harmonic transition-state theory on rev-vdW-DF2 run on Mo(N(CH₃)₂)4* → Mo(CH₃NCH₂)(N(CH₃)₂)3* + H* on O-precovered Mo(110) (11.4 O/nm²), in-plane cell area 1.75 nm² (remark: this method missed its lab check on clean surfaces' barriers; the layer has a lower arrangement that the search missed; any barrier to entering the layer is left out; may be too fast, as any rise to the separated fragments isn't counted) finished: log10 of the reactive sticking coefficient at 300 °C, neglecting site blocking by the layer = 0.0
harmonic transition-state theory on rev-vdW-DF2 run on the reaction CO* → C* + O* on Ru(0001) precovered with 5.9 CO per nm², 1.02 nm² cell (remark: this method missed its lab check on clean surfaces' barriers; any barrier to entering the layer is left out) finished: log10 of the reactive sticking coefficient at 300 °C, neglecting site blocking by the layer = -4.6
harmonic transition-state theory on optB88-vdW//rev-vdW-DF2 run on the reaction Cu(hfac)(vtms)* → Cu(CF3C(O)CC(CF3)O)(vtms)* + H* on Al-terminated θ-CuAl2(001) precovered with 5.5 CH3 per nm², 1.83 nm² cell, hfac: hexafluoroacetylacetonate, vtms: vinyltrimethylsilane, SiC5H12 (remark: the same calculation in rev-vdW-DF2 missed its lab check on clean surfaces' barriers; the surface itself rearranges; the layer rearranges into a higher form than its reference, and a lower one may exist; may be too fast, as any rise to the separated fragments isn't counted) finished: log10 of the reactive sticking coefficient at 300 °C, neglecting site blocking by the layer = -2.4
harmonic transition-state theory on RPBE//rev-vdW-DF2 run on BH₃* → BH₂* + H* on Rh(111) precovered with 23.8 B/nm², in-plane cell area 1.01 nm² (remark: the layer has a lower arrangement that the search missed; the surface itself rearranges; counts from the reactant's rearranged layer; the top may be too high, as its layer is in a higher form than the reactant's) finished: log10 of the reaction probability per incident gas molecule at 300 °C = 0.0
harmonic transition-state theory on RPBE//rev-vdW-DF2 run on the reaction Zn(C2H5)2* → Zn(C2H5)* + C2H5* on Ir(111) precovered with 15.5 Zn per nm², 1.03 nm² cell (remark: may be too fast, as any rise to the separated fragments isn't counted) finished: log10 of the reaction probability per incident gas molecule at 300 °C = -11.7